Calculated properties

When NaAgPbCdCl₆ (R3) is calculated with HSE06 (remark: doubtful: it includes the strain energy of another functional's geometry), the mixing energy relative to Na₂PbCdCl₆ and Ag₂PbCdCl₆ in the R3 structure is -0.129 meV/atom.